DFT results

1. C transport along the Σ9 (221) symmetric [1-10]-tilt grain boundary in face-centered cubic Ag: DFT-PBEsol (remark: the same calculation in r2SCAN missed its lab check) segregation energy from its most stable site in bulk Ag (negative if bound) -0.41 eV